We ran PBEsol at r²SCAN's lattice on a pair made of hydrogen in an interstitial position and hafnium-site barium in monoclinic HfO₂ (space group P2₁/c) (defect charge -3, C1 point symmetry) (remark: may depend on the cell's size and k-points) and found that its shortest H–Hf bond length at the defect is 2.039 Å.